DFT results

crystal	symmetry	case	method	remark	result	lab value
Mg$_2$SiO$_4$	P$\bar{3}$m1	point defect Bi$_\text{Si}$, 1 of 6 replaced	HISS	-	computed width of the largest electronic gap close to E$_F$ 2.995 eV; computed highest occupied to lowest unoccupied eigenvalue gap 2.118 eV; net spin magnetization integrated over the cell 1 μ_B; maximum spin magnetic moment on a single atom 0.304 μ_B	undoped Mg2SiO4 (forsterite, Pnma): band gap = 8.7 eV (300 K, normal-incidence specular reflectance)
ZrCuTlSe$_3$	Cmcm	-	PBE0-1/3	-	computed width of the largest electronic gap close to E$_F$ 2.237 eV; computed highest occupied to lowest unoccupied eigenvalue gap 2.237 eV	-
AlIn$_2$F$_5$	C2/c	-	PBE0	-	computed width of the largest electronic gap close to E$_F$ 3.636 eV; computed highest occupied to lowest unoccupied eigenvalue gap 3.636 eV	-
BaSb$_2$B$_2$O$_7$	R32	point defect Hg$_\text{B}$, 1 of 6 replaced	DSH	doubtful	computed width of the largest electronic gap close to E$_F$ 2.280 eV	-
Fr2NiCl6	Fm-3m	-	HSE06	-	computed width of the largest electronic gap close to E$_F$ 2.044 eV; computed highest occupied to lowest unoccupied eigenvalue gap 2.044 eV	-
Hg$_4$CdMg$_2$Te$_7$	Cm	neutral point defect Va$_\text{Hg}$ (site 1 of 4), 42-atom supercell	HSE06	doubtful	computed width of the largest electronic gap close to E$_F$ 0.691 eV	-
SiGe	C2	point defect Sn$_\text{Ge}$ (site 2 of 3), 1 of 15 replaced	LAK	-	computed width of the largest electronic gap close to E$_F$ 1.002 eV; computed highest occupied to lowest unoccupied eigenvalue gap 1.002 eV	Si0.5Ge0.5 (alloy, amorphous): optical gap = 1.45 eV (film, hydrogenated a-Si,Ge:H, about 50 at.% Ge, glow discharge, Tauc plot)
thortveitite-type In$_2$Si$_2$O$_7$	-	point defect Mo$_\text{In}$, 1 of 6 replaced	r2SCAN	-	computed width of the largest electronic gap close to E$_F$ 2.392 eV; computed highest occupied to lowest unoccupied eigenvalue gap 1.140 eV	-
SrPS$_3$	P2$_1$/c	point defect Sn$_\text{P}$, dopant: Sn, 12.5%	r2SCAN	-	computed width of the largest electronic gap close to E$_F$ 2.621 eV; computed highest occupied to lowest unoccupied eigenvalue gap 0.498 eV	-
TiVO4	Pmc21	neutral Ti vacancy, 24-atom cell	HSE06	-	computed width of the largest electronic gap close to E$_F$ 2.641 eV; computed highest occupied to lowest unoccupied eigenvalue gap 2.641 eV; net spin magnetization integrated over the cell 0.000 μ_B; maximum spin magnetic moment on a single atom 0.000 μ_B	-
1T-TiS$_2$	P$\bar{3}$m1	-	HSE03	-	computed width of the largest electronic gap close to E$_F$ 0.434 eV; computed highest occupied to lowest unoccupied eigenvalue gap 0.434 eV	band gap = 0.2 eV (approximate, degenerate semiconductor)
stannite ZnCu$_2$SiS$_4$	I$\bar{4}$2m	point defect Au$_\text{Zn}$, 1 of 4 replaced	PBEsol	-	computed width of the largest electronic gap close to E$_F$ 1.156 eV; computed highest occupied to lowest unoccupied eigenvalue gap 0.000 eV	undoped ZnCu2SiS4 (β): optical gap = 3.2 eV (powder, approximate, absorption edge of α/β mixture, diffuse reflectance)
AlSc$_7$N$_8$	Pmmm	neutral point defect Va$_\text{Sc}$ (site 1 of 4), 32-atom supercell	HSE06	doubtful: the moment doesn't fit the electron count, so bands are partly filled on this k-mesh	computed width of the largest electronic gap close to E$_F$ 0.541 eV; computed highest occupied to lowest unoccupied eigenvalue gap 0.000 eV; net spin magnetization integrated over the cell 1.75 μ_B; maximum spin magnetic moment on a single atom 0.394 μ_B	-
Pb5SnSe6	P-3m1	neutral Pb vacancy (site 1 of 3), 36-atom cell	PBEsol	doubtful	computed width of the largest electronic gap close to E$_F$ 0.203 eV	-
akimotoite (MgSiO$_3$)	R$\bar{3}$	point defect Fe$_\text{Si}$, dopant: Fe, 7.14%	HLE16	-	computed width of the largest electronic gap close to E$_F$ 3.163 eV; computed highest occupied to lowest unoccupied eigenvalue gap 0.000 eV	undoped MgSiO3 (enstatite, Pbca): band gap = 8.8 eV (300 K, normal-incidence specular reflectance)
Ba$_2$Si	Pnma	-	HSE06	-	computed width of the largest electronic gap close to E$_F$ 0.317 eV; computed highest occupied to lowest unoccupied eigenvalue gap 0.317 eV	-